First-principles data

* ordered Ta0.5Nb0.5C in Pmm2, no. 25, cell parameters taken from TaNbN2: DFT-r2SCAN N(E) within ~0.2 eV of EF 0.703 states/eV per atom
* indium gallium aluminum phosphide InGa3Al2P6 in Pm, no. 6: GFN1-xTB (tight binding) (remark: without LO-TO splitting) highest phonon wavenumber at q = 0 (without LO–TO splitting) 392 1/cm
* YScSi2O7 in C2, no. 5, (001) biaxial strain, ε = +1%: DFT-PBE energy relative to the unstrained structure 1.517 meV per atom, mean biaxial stress (tension positive) 2.131 GPa
* CdCl2-type cobalt(II) chloride, (0001) biaxial strain, ε = -2.25%: rev-vdW-DF2 lowest zone-center optical phonon frequency (negative if imaginary) 160.7 1/cm